Calculated properties

r²SCAN+rVV10 run on (110)-oriented silicon with hydrogen surface termination outside the reaction site, band of the Ge-Si stretch of SiH2 bonded to Cl and Ge (mixed with the motion of the slab's own bonds; one mode per cell) at the reacting site after the step SiH2Cl2(g) → SiH2Cl* + Cl* (at two bonded surface atoms (bare Ge and bare Ge)), cell covering 1.3 square nanometres (remark: the product may have lower forms) finished: average length of the bonds undergoing the stretching vibration = 2.393 Å, longitudinal interatomic force constant (Cartesian IFC) of the bond = 8.0 eV/Å²
rev-vdW-DF2 run on amorphous SiO2 with 4.1 OH per nm², band of the O-H stretch of hydrogen-bonded OH bonded to Si (one mode per cell) at the reacting site before the step O-H* + Si(nPr)(OMe)3 → O-Si(nPr)(OMe)2* + MeOH, 1.5 nm² cell (remark: one small patch, and a learned potential made the glass) finished: average length of the bonds undergoing the stretching vibration = 0.985 Å